Calculated properties

## Ca4MgTe5 (11-20) in R-3m, 6.6 Å film
HSE06 results
EA: 2.85 eV

## Cs2TiF6 (110) in Fm-3m, 9.5 Å film
HISS+SOC results
EA: 2.53 eV

## Hf2ZrS4Se2 in C2, nanosheet, 1 layer
r2SCAN+D3(BJ) results
EA: 5.09 eV

## HgZn3SSe3 in Cm, (010) surface, 8.0 Å film
LDA results
EA: 4.53 eV

## OsTlO3 (10-11) in R-3, 9.0 Å film
SCAN+rVV10 results
EA: 3.63 eV

## AgTlI2 in I4/mcm, (100) surface, 4.1 Å film
r2SCAN results
EA: 3.41 eV

## Ta2VO6 in C2/m, (010) surface, 7.4 Å film
PBEsol results
EA: 2.88 eV

## RbHS in P21/m, (010) surface, 20.2 Å film
r2SCAN results
EA: 1.30 eV

## RuCoPbO6 (11-20) in P312, 5.0 Å film
HSEsol results
remark: doubtful: this k-mesh is coarse for a metal
EA: 5.30 eV

## KGeNO (100) in Pca21, 8.6 Å film
LDA results
EA: 2.65 eV

## Sr2CaI6, V_I (q = 0) (next to 3 Sr) in a sheet, 45-atom cell
r2SCAN results
remark: doubtful
EA: 2.77 eV

## Ca4N2BrI (11-20) in R-3m, 5.6 Å film
HISS+SOC results
EA: 2.08 eV